At the PBEsol level, K2SnAs2 (potassium tin arsenide) (Ibam, orthorhombic) (remark: without LO-TO splitting) shows a highest optical phonon frequency at Γ of 231 cm^-1. At the MACE-MPA-0 (machine-learned potential) level, intermetallic MnPt4Li3 (Pmmm, orthorhombic) (remark: without LO-TO splitting) shows a highest optical phonon frequency at Γ of 395 cm^-1. According to PBEsol, intermetallic MnPtNiGa (F-43m, cubic) (remark: without LO-TO splitting) has a highest optical phonon frequency at Γ of 232 cm^-1. At the PET-OMat-S (machine-learned potential) level, Sn7Si2C (R3m) (remark: without LO-TO splitting) shows a highest optical phonon frequency at Γ of 520 cm^-1.